According to DFT-r2SCAN, MnBe₂C₂ (P3̄m1, #164) has a volumetric mass density of 4.26 g/cm³, a signed distance to the hull of all other phases (positive above) of 151 meV/atom, a cohesive energy per atom of 5.26 eV per atom and a density of states at the Fermi energy of 0.05 per eV per atom.